Calculated properties

| Formula | Space group | Case | Functional | Remark | d_min(N–N) [Å] | Closest N···Ni contact [Å] | Closest N···Al contact [Å] | d_min(Ni–Ni) [Å] | Closest Ni···Al contact [Å] | d_min(Al–Al) [Å] |
|---|---|---|---|---|---|---|---|---|---|---|
| Ni2Al3 | P-3m1 | randomly placed N atoms on Ni sites, 6.0 per 100 lattice sites, or 15% of the Ni sites | PBEsol | many defects may have changed form on relaxing | 2.78 | 3.08 | 1.83 | 2.54 | 2.27 | 2.54 |